formula	case	theory	remark	isotropic ⁶⁹Ga hyperfine coupling a [MHz]	axial ⁶⁹Ga hyperfine coupling b (A∥ = a + 2b) [MHz]
beta-Ga2O3	vacancy-C pair (v_O–C_O), charge +1, spin 1/2, on the O site with 3 Ga at a mean 1.91 Å and the O site with 4 Ga at a mean 2.01 Å, about Cs symmetry, nucleus: Ga with 4 O at 1.82 to 1.86 Å, 4.47 Å from the atom with the most spin, mean of 2 alike	DD-PBE0 on HSE06 geometries	this charge is never the stable one; the isotropic part lacks core polarization	20.9	1.57